Calculated properties

* monoclinic ZrO₂(-111), hydroxylated (4.5 bridging OH per nm²), reaction Ru(tmm)(CO)3 → Ru(tmm)(CO)2* + CO (Ru(tmm)(CO)3 = tricarbonyl(trimethylenemethane)ruthenium) at a full inhibitor layer of butanethiol (bound by BuSH + OH* → C4H9S* + H2O; 3.0 per nm²), less one molecule per cell,, 1.33 nm² supercell: rev-vdW-DF2//r2SCAN+rVV10 (remark: not checked against measurements; from a constrained structure, not a true saddle; the constraint may raise the top) transition-state energy (relative to the separated reactants) 1.22 eV, activation barrier (from the adsorbed state) 2.04 eV, shift of the transition-state energy by the inhibitor (inhibited less uninhibited surface, each at its best site) 0.30 eV
* Ir(111) surface with a 1/4 ML (2×2) oxygen overlayer in fcc hollow sites, C atom (in C10H28N5Ta; bonded to N, and to 3 Ir of the surface) of reacted Ta(NMe2)5 (split into C10H28N5Ta (on Ir and O) and 2 × H (on Ir)), surface coverage 0.98 nm⁻²: r2SCAN+rVV10 (remark: other products may be lower) bond length C-N 1.32 Å, shortest bond length C-Ir (to the surface) 2.02 Å, longest bond length C-Ir (to the surface) 2.09 Å, height above the adsorbate-free surface's top heavy atom 0.3 Å
* wurtzite gallium nitride, Kᵢ defect: DFT-HSE06 distance from the K atom to its nearest neighbour, N (charge +1) 2.23 Å
* 2H-aluminum nitride, (V_N + O_N) complex, charge +1, spin 1/2, about Cs symmetry, nucleus: N with 4 Al at 1.87 to 1.90 Å, 3.68 Å from the atom with the most spin, mean of 2 alike: DFT-HSE06 net p spin on the atom (in its PAW sphere) 0.014 electrons